Calculated properties

With HSE12s, we obtain for a slab model of the (101̄0) surface of Ti₄Nb₃Pt₂ (approximately 8 Å thick, indexed in the ordered unit cell, with Pd on the outermost Pt sites) a calculated Eg of 0.00 eV. With PBEsol, we obtain for RbPt₂Se₃ [R3̄m, No. 166] a formation enthalpy of -0.62 eV atom⁻¹. Calculations on gallium at the gold position (site 2 of 3) in Au₅Cu₆Zn [Immm, No. 71] (1/15 substitution) with HISS yield a D(E) averaged from about 0.4 eV below to about 0.4 eV above EF of 0.222 states/eV per atom. With r2SCAN, we obtain for Sc₅Ag₄In [P4/mmm, No. 123] a formation enthalpy of -0.34 eV atom⁻¹. With PET-OMat-S (machine-learned potential), we obtain for a (101̄0) slab of Sc₂GeN [P6₃/mmc, No. 194] (thickness t = 13.9 Å) (remark: doubtful: the cell's symmetry or starting geometry may have kept it from a lower structure) a γ_surf of 1.47 J m⁻². With PET-OMAD-S (machine-learned potential), we obtain for Sn₂SbSe₄ [Fdd2, No. 43] (remark: without LO-TO splitting) a highest-frequency Γ mode without LO–TO splitting of 183 1/cm. Calculations on SrCa₂MgAu₄ [R3̄m, No. 166] with HSE06 (remark: doubtful: it includes the strain energy of another functional's geometry) yield a formation enthalpy of -0.64 eV atom⁻¹. Calculations on a neutral Cu-on-Ru antisite (site 2 of 2) in Ru2IrCuAl4 [P4/mmm] (32-atom cell) with PBEsol yield a D(E) averaged from about 0.4 eV below to about 0.4 eV above EF of 0.328 states/eV per atom. With r2SCAN, we obtain for nickel on a lattice site in body-centered cubic tantalum (1/32 substitution) (remark: doubtful) a D(E) averaged from about 0.4 eV below to about 0.4 eV above EF of 1.167 states/eV per atom. With vdW-DF, we obtain for a (100) slab of CaRuAsF [P4/nmm, No. 129] (thickness t = 6.0 Å) a vacuum work function of 3.51 eV. Calculations on a (010) slab of Ag₄SiSe₄ [Cm, No. 8] (thickness t = 4.4 Å) with r2SCAN yield a γ_surf of 0.42 J m⁻². With HSE06, we obtain for a neutral indium antisite on the bismuth site in Au₃InSnBi [R3, No. 146] (calculated in a cell of 24 atoms) a D(E) averaged from about 0.4 eV below to about 0.4 eV above EF of 0.366 states/eV per atom. With LDA, we obtain for barium at the strontium position in strontium dialuminate (SrAl₄O₇) [C2/c, No. 15] (1/4 substitution) a calculated largest gap near EF of 3.640 eV and a calculated energy gap between occupied and unoccupied states of 3.640 eV. In the lab, SrAl4O7 (C2/c) shows an optical gap of 5.11 eV (powder, doped with 15% Dy3+, combustion synthesis, UV absorption). Calculations on a neutral Sc interstitial in Sc2Rh5P2 [P4/mmm] (36-atom cell, from the pure elements) with r2SCAN (remark: doubtful) yield a formation enthalpy of 3.62 eV. Calculations on P substituting for S (site 5 of 7) in Ta2W2S7Te [P3m1] (1 in 21) with rVV10 yield a D(E) averaged from about 0.4 eV below to about 0.4 eV above EF of 0.378 states/eV per atom. With PBEsol, we obtain for a neutral Se vacancy (site 1 of 4) in RbCrSnSe4 [Pm] (28-atom cell) a calculated energy gap between occupied and unoccupied states of 0.000 eV. With PBEsol0, we obtain for Hf₂TiPtS₈ [P2/m, No. 10] an onset of the high-absorption region (α ≥ 10/μm) of 2.413 eV, a R(589 nm) of 30.08 %, a refractive index n (λ = 589 nm) of 3.429, an extinction coefficient k at 589 nm of 0.006, a refractive index n (λ = 193 nm) of 1.899 and an extinction coefficient k at 193 nm of 1.272. Calculations on KSnFBr2 [P21/m] with rVV10 yield a hole eff. mass (directional harmonic avg.) of 0.973 m0, a Hill-averaged shear modulus GH of 8.43 GPa, a polycrystalline Young's modulus (Hill) of 21.99 GPa and a Voigt-Reuss-Hill Poisson ratio ν_VRH of 0.304. Calculations on selenium at the arsenic position in Al₃N₂As [I4̄m2, No. 119] ((001) biaxial strain ε∥ = -0.75% (ordered-cell indexing), 11.1% Se) with r2SCAN yield a D(E) averaged from about 0.4 eV below to about 0.4 eV above EF of 0.083 states/eV per atom. Calculations on a neutral palladium interstitial in BaPd₄B [Pnma, No. 62] (24-atom cell, chemical potentials of the pure elements) with PBEsol yield a formation enthalpy of 2.47 eV. Calculations on a neutral cobalt monovacancy in Ru₂CoNi [P6̄m2, No. 187] (calculated in a cell of 36 atoms) with r2SCAN (remark: doubtful) yield an average nearest-neighbor outward relaxation at the defect site of -0.002 Å and a maximum host-atom displacement Δr_max of 0.039 Å. Calculations on a (001) slab of HfTaAg [P4/nmm, No. 129] (thickness t = 9.6 Å) with r2SCAN+D3(BJ) yield a D(E) averaged from about 0.2 eV below to about 0.2 eV above EF of 1.214 states/eV per atom. Calculations on Be2ZnCdSi4P8 [C2] with PET-OMat-S (machine-learned potential) yield a vt (polycrystal) of 3.833 km s⁻¹ and a Debye temperature (elastic) of 476.9 K. Calculations on Ti₅Co₄Al [P4/mmm, No. 123] with PBEsol yield a lattice parameter along the a axis of 2.877 Å, a cell parameter along the c axis of 16.16 Å, a ρ of 6.236 g/cm^3, a nearest-neighbor distance averaged over all atoms of 2.561 Å and a shortest nearest-neighbor distance of 2.491 Å.